DFT results

Q: What does HSE06 on r2SCAN geometries give for a Ga atom (bonded to 4 O at 1.77 to 1.94 Å) in amorphous InGaZnO4 (cooled at 3 K/ps) (defect-free, quenched sample 7) (remark: such values missed their lab check; a learned potential made the glass)?
A: The quadrupole coupling C_Q of ⁷¹Ga is 28.2 MHz.

Task: estimate the r2SCAN+rVV10 result for the reaction O-H* + HfCpCl3 → O-Hf(C5H5)Cl2* + HCl (HfCpCl3 = trichloro(cyclopentadienyl)hafnium) on methyl-functionalized amorphous SiO2 (model of SiOCH) with 2.8 Si-CH3/nm² and 1.4 OH/nm² (1.45 nm² cell) (remark: not checked against measurements; one patch of a glass that a learned potential made; the slab may have a lower form).
Answer: reaction energy (from the separated reactants to the adsorbed products) -0.58 eV, reaction energy (from the separated reactants to the separated products) -0.25 eV and desorption energy of the gaseous product 0.33 eV

Q: What does optB88-vdW//r2SCAN+rVV10 give for the reaction O-H* + Hf(MeCp)2Me(OMe) → O-Hf(MeCp)2(OMe)* + CH4 (Hf(MeCp)2Me(OMe) = methoxo(methyl)bis(methylcyclopentadienyl)hafnium) at a full inhibitor layer of butanethiol (bound by BuSH + OH* → C4H9S* + H2O; 3.3 per nm²) on amorphous HfO2 with 6.7 OH/nm² (1.19 nm² cell) (remark: not checked against measurements; a surface atom is drawn up, over an unknown barrier; one patch of a glass that a learned potential made; the separated products may be too high)?
A: The reaction energy (from the separated reactants to the separated products) is -0.70 eV.

Task: estimate the r2SCAN-D4/SMD//B3LYP-D4 result for aqueous-phase oxidation of the germanium–hydrogen bond of GeH(GeH3)F-H, a cluster representing germanium, by peroxyacetic acid (3 further explicit waters, etchant at 1 mol/L, multistep oxidation) (remark: this method missed its lab check; no saddle was found, so a constrained structure stands in for it).
Answer: Gibbs energy of the first transition state relative to the separated reactants (Ge-O forms, 25 °C) 30.5 kJ/mol

Q: What does CCSD(T)//ωB97X-D3(BJ) give for the gas-phase dissociative electron attachment e⁻ + nBu → 1-C4H8 + H⁻ (parent molecule: butyl radical) (remark: not checked against measurements)?
A: The thermochemical threshold energy at 0 K is 0.67 eV.

Q: What does r2SCAN+rVV10 give for WCl5 adsorbate on a fluorinated α-Al2O3(0001) slab, 15.3 bridging F atoms/nm² (coverage 0.73 per nm², intact)?
A: The shortest nonbonded distance from adsorbate Cl to surface F is 3.18 Å and the largest change in W-Cl bond length on adsorption is 0.005 Å.

Q: What does DD-PBE0 on HSE06 geometries give for the vacancy-O pair (V(N)–O(N)) in beta-silicon nitride (charge -1, spin 1/2, on the N site with 3 Si at a mean 1.73 Å and the N site with 3 Si at a mean 1.74 Å, about Cs symmetry, nucleus: Si with 2 N at 1.90 to 1.91 Å and 2 Si at 2.33 Å, with the most spin)?
A: The net spin on the atom (in its Voronoi cell) is 0.604 electrons.

Task: estimate the LAK on r2SCAN geometries result for an In atom (bonded to 5 O and 1 H; to 5 O without the defect; 2.08 Å from the defect) at an O vacancy holding one H (charge +1; as H on metal; the missing O was bonded to 3 In and 1 Zn; nearest metals Zn at 1.8 Å, In at 2.1 Å, In at 2.3 Å, In at 2.6 Å and In at 3.4 Å) in amorphous indium zinc oxide with an atomic In:Zn ratio of 2:1 (remark: such values missed their lab check, which had only other elements; a learned potential made the glass).
Answer: quadrupole coupling C_Q of ¹¹⁵In 197 MHz

Task: estimate the PBEsol on HSE06 geometries result for an interstitial Co atom in hexagonal gallium nitride (charge +2, spin 3/2, about C3v symmetry, nucleus: N with 4 Ga at 1.98 to 2.00 Å, 2.41 Å from the atom with the most spin, mean of 3 alike).
Answer: isotropic ¹⁴N hyperfine coupling a 5.37 MHz, axial ¹⁴N hyperfine coupling b (A∥ = a + 2b) 1.36 MHz, quadrupole coupling eQVzz/h of ¹⁴N -0.65 MHz and net spin on the atom (in its Voronoi cell) 0.065 electrons

Q: What does ωB97M-V without VV10//ωB97X-D3(BJ) give for gaseous V(NEtMe)4 (name: tetrakis(ethylmethylamido)vanadium)?
A: The dipole moment is 0.14 D.

Task: estimate the transition-state theory on optB88-vdW//r2SCAN+rVV10 result for the reaction Ru(EtCp)2 → Ru(EtCp)* + EtCp* (Ru(EtCp)2 = bis(ethylcyclopentadienyl)ruthenium) at a full inhibitor layer of bis(dimethylamino)dimethylsilane (bound by SiMe2(NMe2)2 → SiC6H17N2* + ½ H2; 0.7 per nm²) on pristine Co(0001) (1.47 nm² cell, gas at 10 Pa) (remark: not checked against measurements; from a constrained structure, not a true saddle; the inhibitors move aside, over an unknown barrier; with estimated vibrations).
Answer: log10 of the rate constant of the reaction from the adsorbed state in s⁻¹ (250 °C) 11.4

Q: What does a mean-field microkinetic model on rev-vdW-DF2 (worse than guessing on published processes) give for the IrCp(cod)/NH3 thermal ALD process for Ir on Ir(211) (doses: 10 Pa for 2 s then 100 Pa for 10 s, with 5 s purges, cod: 1,5-cyclooctadiene) (remark: this model missed its lab check; every site acts as a step edge in the model; the model has no sink for the precursor's carbon, so any that stays limits growth; the precursor may go on decomposing, so the real window may end far lower; the film may be impure)?
A: The lowest temperature of the ALD window (scanned from 50 to 400 °C) is 325 °C.